Task: estimate the r2SCAN+rVV10 result for t-zirconium oxide.
Answer: net magnetic moment μ 0.00 μB/atom

Q: What does DFT-r2SCAN give for elpasolite-type Cs₂AgInF₆?
A: The net magnetic moment μ is 0.00 μB/atom.

Task: estimate the r2SCAN+rVV10 result for Cd₅Te₄Cl₂ (space group R3m).
Answer: net magnetic moment μ 0.00 μB/atom

Task: estimate the DFT-r2SCAN result for MgTi₃N₄ (space group Cmmm).
Answer: net magnetic moment μ 0.00 μB/atom

Q: What does r2SCAN+rVV10 give for Ca₂Rh₃Ir (space group R3̄m) (remark: the magnetic order is undecided)?
A: The net magnetic moment μ is 0.12 μB/atom.

Q: What does r2SCAN+rVV10 give for NaCa2N (space group R-3m)?
A: The net magnetic moment μ is 0.00 μB/atom.

Q: What does DFT-r2SCAN give for NaScSn (space group P4/nmm)?
A: The net magnetic moment μ is 0.00 μB/atom.

Q: What does HSE06+D3 give for Sr₂Pb₂TeBr₆ (space group Imm2)?
A: The net magnetic moment μ is 0.00 μB/atom.

Q: What does DFT-r2SCAN give for CaPbS2 (space group R-3m)?
A: The net magnetic moment μ is 0.00 μB/atom.

Task: estimate the DFT-r2SCAN result for Mg13Zn5Te6O36 (space group P1).
Answer: net magnetic moment μ 0.00 μB/atom

Task: estimate the DFT-HSE06 result for LiSrSb (space group Pnma).
Answer: net magnetic moment μ 0.00 μB/atom

Task: estimate the r2SCAN+rVV10 result for Tl₂AcAuTe₃ (space group R3m).
Answer: net magnetic moment μ 0.00 μB/atom